Simulation summary

Task: estimate the r2SCAN meta-GGA result for a-W50Mo31Si19 (remark: a learned potential made the glass).
Answer: harmonic lattice specific heat CV at 100 K 0.118 J/g·K, harmonic lattice specific heat CV at 150 K 0.150 J/g·K, harmonic lattice specific heat CV at 200 K 0.166 J/g·K, harmonic lattice specific heat CV at 250 K 0.176 J/g·K, harmonic lattice specific heat CV at 300 K 0.181 J/g·K and harmonic lattice specific heat CV at 400 K 0.188 J/g·K

Task: estimate the r2SCAN meta-GGA result for a-Co90Nb10 (remark: a learned potential made the glass).
Answer: density 8.910 g cm⁻³, mean coordination number 12.575, avg. bond length 2.548 Å and energy of formation from the elements 0.093 eV atom⁻¹

Task: estimate the r2SCAN+rVV10 result for non-crystalline Ge34As21Se45 (remark: a learned potential made the glass).
Answer: harmonic lattice specific heat CV at 500 K 0.322 J/g·K and harmonic lattice specific heat CV at 600 K 0.324 J/g·K

Task: estimate the r2SCAN+rVV10 result for non-crystalline 51.5Al2O3-28.8HfO2-19.7SiO2 (mol%) (remark: a learned potential made the glass).
Answer: density 4.392 g cm⁻³, Young's modulus 131.504 GPa, average coordination number of the cations 4.716, avg. bond length 1.856 Å and energy of formation from the elements -3.264 eV atom⁻¹